Simulation summary

wide sample 1 of the contact of amorphous Ti0.50Si0.50 on silicon with Si replaced by P at plane 3, site 1 (4 Si neighbours) was studied in a tunnelling model on HSE06 (our DFT code, unrelaxed), where its log10(ρc [Ω·cm²]) equals -9.42.
Si-site Ga at the junction of amorphous Ti0.50(Si,Ge)0.50 with Si0.5Ge0.5 (sample no. 3, layer 3, site no. 1, local environment: 2 Ge, 2 Si) was studied in a tunnelling model on r2SCAN (VASP, relaxed, k points: 4), where its log10(ρc [Ω·cm²]) equals -9.20.
Within a tunnelling model on r2SCAN (VASP, relaxed, spin orbit: False), the indium interstitial at site 2 (2 Ti and 7 Si neighbours) in an amorphous Ti0.50Si0.50 contact layer on silicon (sample 25) is found to have a log10(ρc [Ω·cm²]) of -8.76.
an amorphous Ti0.62(Si,Ge)0.38 contact to Si0.5Ge0.5 with S replacing Ge at film site 10 (neighbors: 8 Ti + 1 Si, sample 1) was studied in a tunnelling model on HSE06+SOC, where its log10(ρc [Ω·cm²]) equals -8.65.
Within a tunnelling model on r2SCAN (VASP, relaxed), a-Ti0.50Si0.50/Si interface model 15 with As_Si in plane 2 (site 1, 4 Si in the first shell) is found to have a log10(ρc [Ω·cm²]) of -9.32.
a-Ni0.50Si0.50/Si interface model 3 with Ga_Si in plane 3 (site 1, 4 Si in the first shell) was studied in a tunnelling model on HSE06+SOC, where its log10(ρc [Ω·cm²]) equals -9.34.
Within a tunnelling model on r2SCAN (VASP, relaxed), Si-site Sb at the junction of amorphous Ti0.33(Si,Ge)0.67 with Si0.5Ge0.5 (sample no. 3, layer 3, site no. 1, local environment: 1 Ge, 3 Si) is found to have a log10(ρc [Ω·cm²]) of -9.54.
Within a tunnelling model on r2SCAN (VASP, relaxed), Si0.5Ge0.5 contacted by amorphous Ti0.33(Si,Ge)0.67 (sample 4) with Se in place of Ge at site 4 of plane 5 (neighboring atoms: 3 Ge, 1 Si) is found to have a log10(ρc [Ω·cm²]) of -9.36.
Within a tunnelling model on r2SCAN (VASP, relaxed), P for Ge in plane 1 (site 4, with 2 Ti and 4 Ge as neighbours) at a contact of amorphous Ti0.50(Si,Ge)0.50 on Si0.5Ge0.5, sample 3 is found to have a log10(ρc [Ω·cm²]) of -9.03.
substitutional Ga on Si site 8 (7 Ti and 2 Si neighbors) in the film of the amorphous Ti0.50Si0.50/Si contact (sample 15) was studied in a tunnelling model on HSE06+SOC, where its log10(ρc [Ω·cm²]) equals -8.62.
Within a tunnelling model on r2SCAN (VASP, relaxed, force limit: 0.01), a-Mo0.33Si0.67/Si interface model 3 with Al_Si in plane 4 (site 1, 4 Si in the first shell) is found to have a log10(ρc [Ω·cm²]) of -9.41.
a-Ti0.50Si0.50/Si interface model 16 with B_Si in plane 3 (site 1, 4 Si in the first shell) was studied in a tunnelling model on r2SCAN (our DFT code, unrelaxed), where its log10(ρc [Ω·cm²]) equals -9.29.